Computed values

GaInP$_{2}$ (space group No. 31); PBEsol; unit-cell edge length a: 3.992 angstrom; unit-cell edge length b: 8.022 angstrom; unit cell dimension c: 5.648 angstrom; density: 4.527 g/cm3; ⟨d$_{NN}$⟩: 2.396 angstrom; shortest interatomic distance d$_{min}$: 2.352 angstrom